* (CH3)2NNH2* → CH3N(CH2)NH2* + H* on ethylbenzene-precovered Mo(110) (1.7 molecules/nm²), 1.75 nm² cell, PhEt: ethylbenzene: harmonic transition-state theory on RPBE//rev-vdW-DF2 (remark: the search may have missed a lower arrangement of the layer; any barrier to entering the layer is left out; may be too fast, as any rise to the separated fragments isn't counted) log10 of the reaction probability per collision from the gas (300 °C, if the layer doesn't block it) -9.7
* HCOOH(ad) → HCOO(ad) + H(ad) on EtCp/Ru(10-15) (EtCp precoverage 1.8 × 10¹⁴ cm⁻²), A = 1.69 nm²: harmonic transition-state theory on r2SCAN+rVV10//rev-vdW-DF2 (remark: the same calculation in rev-vdW-DF2 missed its lab check on clean surfaces' barriers; any barrier to entering the layer is left out) log10 of the reaction probability per collision from the gas (300 °C, if the layer doesn't block it) 0.0
* the reaction N2H4* → 2 NH2* on Rh(211) precovered with 5.6 Cl per nm², 1.07 nm² cell: harmonic transition-state theory on RPBE//rev-vdW-DF2 (remark: any barrier to entering the layer is left out) log10 of the reaction probability per collision from the gas (300 °C, if the layer doesn't block it) -2.1
* the reaction Ir(hfac)(CO)2* → Ir(CF3C(O)CC(CF3)O)(CO)2* + H* on Ir(111) precovered with 4.3 C2H5 per nm², 1.61 nm² cell, hfac: hexafluoroacetylacetonate: harmonic transition-state theory on RPBE//rev-vdW-DF2 (remark: the barrier may be too high, as the path starts above the reactants' lowest state; any barrier to entering the layer is left out; may be too fast, as any rise to the separated fragments isn't counted) log10 of the reaction probability per collision from the gas (300 °C, if the layer doesn't block it) -37.6